Mg2NaRbF6 (P4/mmm) by DFT (PBEsol) => conduction-band effective mass 0.52 m_e
AlCo2Mo (Fm-3m), +3% strain along the [001] axis, no transverse cell relaxation by DFT (PBE) => electronic density of states near the Fermi level (within about 0.2 eV) 0.855 states/eV per atom, mean Fermi speed 2.451 10⁵ m/s, spin polarization near the Fermi level 34.66 %, largest atomic spin magnetic moment 1.161 μ_B